First-principles data

Task: estimate the GGA-PBEsol result for Na3CrO8 (I-42m).
Answer: magnetization M 0.08 μ_B/atom

Task: estimate the DFT-LDA result for Ni2In-type Mn2Sn (FM state).
Answer: magnetization M 1.76 μ_B/atom
When Mn2Sn (P63/mmc) is measured, the saturation moment per atom is 0.9 μB.